{"formula": "amorphous In-Ga oxide (In:Ga = 1:2)", "case": "H atom (neighbours Ga at 1.70 Å (which has 4 O), In at 1.83 Å (4 O); nearest O at 2.25 and 2.50 Å) at an O vacancy with one H 2.4 Å away (charge 0; as H on metal; the missing O was bonded to 2 In and 1 Ga; the metals nearest to the vacant site are Ga at 1.7 Å, In at 2.0 Å, In at 2.6 Å, In at 3.1 Å and Ga at 3.5 Å)", "xc": "r2SCAN meta-GGA", "remark": "not checked against measurements; a learned potential made the glass; this form is never the stable one in HSE06", "¹H isotropic hyperfine parameter a [MHz]": 24.7, "principal ¹H hyperfine coupling constant of least magnitude [MHz]": 23.0, "¹H hyperfine coupling tensor principal component (intermediate in magnitude) [MHz]": 23.3, "largest-magnitude eigenvalue of the ¹H hyperfine matrix [MHz]": 27.8}
{"formula": "amorphous phase of InGaZnO4 (3 K/ps quench)", "case": "H that isn't a hydroxyl's at an O vacancy holding one H (charge 0; with one electron trapped on metals)", "xc": "LAK on r2SCAN geometries", "remark": "not checked against measurements; a learned potential made the glass; such forms are almost never the stable ones; most sites may ionize in a larger cell; some sites aren't minima in HSE06; some sites have a separate and much higher structure than the next lower charge's", "isotropic ¹H hyperfine coupling, mean over the 3 sites where it's bonded to 2 Zn [MHz]": 88}
{"formula": "non-crystalline Ga-Zn oxide of metal composition Ga:Zn = 1:5", "case": "H atom (neighbours Ga at 1.58 Å (which has 3 O), Zn at 1.76 Å (3 O); nearest O at 2.44 and 2.60 Å) at an O vacancy holding one H (charge 0; as H on metal; the missing O was bonded to 2 Ga and 1 Zn; nearest metals Ga at 1.8 Å, Ga at 1.8 Å, Zn at 1.9 Å, Zn at 3.3 Å and Zn at 3.4 Å)", "xc": "LAK on r2SCAN geometries", "remark": "not checked against measurements; a learned potential made the glass; it may ionize in a larger cell; this form is never the stable one in HSE06", "¹H isotropic hyperfine parameter a [MHz]": 110, "principal ¹H hyperfine coupling constant of least magnitude [MHz]": 105, "¹H hyperfine coupling tensor principal component (intermediate in magnitude) [MHz]": 106, "largest-magnitude eigenvalue of the ¹H hyperfine matrix [MHz]": 118}